{"compound": "NpAc3O6Cl3", "space_group": "P6_3/m, hexagonal", "method": "DFT-r2SCAN", "effective hole mass parallel to the ab plane [m₀]": 23, "m_h* (∥ c) [m₀]": 6.5}
{"compound": "Sc2Au8Zn", "space_group": "Immm", "method": "DFT-r2SCAN", "perceptual lightness L*": 80, "colour parameter a*": 1, "b* value": 5, "C*": 6}